DFT results

Compound & Space group & Case & Theory & Result \\
\hline
orthorhombic PbCrO(BO$_3$) & No. 62 & absolute temperature 600 K & r2SCAN+U & lattice thermal conductivity 3.4 W/(m K); isotopically pure lattice thermal conductivity 3.4 W/(m K); lattice thermal conductivity in 100 nm grains 2.5 W/(m K); lattice thermal diffusivity 1.1 mm²/s; isochoric heat capacity 2.96 MJ/(m³ K); heat capacity weighted anharmonic linewidth percent of frequency 2.6 \\
monoclinic Ba$_3$PtAl$_{10}$O$_{20}$ & No. 12 & p-type carriers & HSE06 + spin-orbit coupling & Seebeck coefficient at 600 K (doping 1e+18 per cm³) 702 μV/K; Seebeck coefficient at 600 K (doping 1e+19 per cm³) 503 μV/K; Seebeck coefficient at 600 K (doping 1e+20 per cm³) 303 μV/K; Seebeck coefficient at 600 K (doping 1e+21 per cm³) 86 μV/K \\